Calculated properties

BaTe3 [P-421m] by the study of doping limits (r2SCAN+rVV10, against HSE06's band edges) => n-type doping limit below the conduction-band bottom 0.25 eV, p-type doping limit above the valence-band top -0.14 eV
Cu2HgIn2S5 [Cm] by the study of doping limits (r2SCAN, against HSE06's band edges) => n-type doping limit below the conduction-band bottom 0.07 eV, p-type doping limit above the valence-band top 0.12 eV